First-principles data

Within rev-vdW-DF2, C2H5 adsorbed on Rh(111) precovered with 9.9 CO per nm² (1.01 nm² cell) (remark: this method missed its lab check on clean surfaces) is found to have a formation energy (against CH4(g) and H2(g)) of 1.52 eV and a change in adsorption energy from the clean surface (positive if weaker) of 0.57 eV.

interstitial H near the interface between nitrided SiO₂ and the polar faces of 4H-SiC (4.7 Å into the 4H-SiC from interface 2, the C face, (000-1), of 4H-SiC against nitrided SiO2, bonded to 1 C at charge +1, bonded to 4 Si at charge -1, Fermi level at the VBM of 4H-SiC, against H2 molecules) was studied in HSE06 (remark: one site in one model; not checked against measurements), where its formation energy (charge +1) equals 0.64 eV and its formation energy (charge 0) equals 2.98 eV.

Within r2SCAN+rVV10//rev-vdW-DF2, SiHI₂ on the Si-terminated tetragonal WSi₂(112) surface at an initial F coverage of 14.5 atoms/nm² (1.24 nm² surface supercell) (remark: the same calculation in rev-vdW-DF2 missed its lab check on clean surfaces; the surface itself rearranges; the layer rearranges into a higher form than its reference, and a lower one may exist; the layer has a lower arrangement that the search missed; may include a further rebuilding of the surface) is found to have a formation energy (against HI(g), SiH4(g) and H2(g)) of -2.44 eV.

Within optB88-vdW//rev-vdW-DF2, NH₂ adsorbed on Ru(0001) with an Cl precoverage of 6.9 nm⁻² (1.02 nm² surface supercell) (remark: the same calculation in rev-vdW-DF2 missed its lab check on clean surfaces) is found to have a formation energy (against NH3(g) and H2(g)) of -0.17 eV and a change in adsorption energy from the clean surface (positive if weaker) of 0.56 eV.

a Si vacancy close to the SiO₂/strained Si₀.₇₅Ge₀.₂₅(001) interface (in-plane lattice constant of Si) (Si₀.₇₅Ge₀.₂₅ side, 3.5 Å from interface 1, Ge_1Si_3 site, EF at Si₀.₇₅Ge₀.₂₅ VBM, Si chemical potential from Si) was studied in HISS (remark: one site in one model; the defect moves or rebonds away from this site; not checked against measurements), where its formation energy (charge +2) equals 4.54 eV.

V_O near the interfaces of a Hf₀.₅Zr₀.₅O₂/SiO₂ bilayer on Si(001) (1.7 Å into the amorphous Hf0.5Zr0.5O2 from interface 2, the first interface of SiO2 with Hf0.5Zr0.5O2, at a site bonded to 3 Hf, Fermi level at the VBM of Si, against O2 molecules) was studied in HISS (remark: one site in one model; not converged with the cell's size; a lower structure may be missing; not checked against measurements), where its formation energy (charge +2) equals 4.42 eV.

Within r2SCAN+rVV10//rev-vdW-DF2, CH₂ on the methylcyclopentadienyl-modified Ir(111) slab (initial MeCp surface density 1.9 per nm²) (1.61 nm² surface supercell) (remark: the same calculation in rev-vdW-DF2 missed its lab check on clean surfaces; an adsorbed state may be short-lived) is found to have a formation energy (against CH4(g) and H2(g)) of 0.76 eV.

Within optB88-vdW//rev-vdW-DF2, CHCHCHCCH on Co/Si-terminated CoSi₂(110) (remark: the same calculation in rev-vdW-DF2 missed its lab check) is found to have a formation energy (against CH4(g) and H2(g)) of 5.10 eV.

CH3CHCHC adsorbed on Al-terminated Ni2Al3(10-11) was studied in RPBE//rev-vdW-DF2 (remark: the same calculation in rev-vdW-DF2 missed its lab check), where its formation energy (against CH4(g) and H2(g)) equals 4.17 eV.

CH adsorbed on Al/Cu-terminated η2-CuAl(001) (axes b < c < a) was studied in r2SCAN+rVV10//rev-vdW-DF2 (remark: the same calculation in rev-vdW-DF2 missed its lab check), where its formation energy (against CH4(g) and H2(g)) equals 1.44 eV.

Within HISS, hydrogen at an interstitial site near the junction of orthorhombic-phase HfO₂(100) and amorphous SiO₂ (1.9 Å into the amorphous SiO2 from interface 1, bonded to 1 O at charge +1, bonded to 1 Si at charge -1, Fermi level at the VBM of orthorhombic HfO2, against H2 molecules) (remark: one site in one model; its depth differs with its charge; not checked against measurements) is found to have a formation energy (charge -1) of 4.97 eV.

interstitial O near the interface of HfO2/SiO2 on Si0.75Ge0.25(001) strained to Si (6.6 Å into the Si0.75Ge0.25 from interface 4, the lower (001) face of Si0.75Ge0.25 against SiO2, bonded to 2 Si at charge 0, Fermi level at the VBM of Si0.75Ge0.25, against O2 molecules) was studied in HISS (remark: one site in one model; not converged with the cell's size; not checked against measurements), where its formation energy (charge 0) equals -3.07 eV.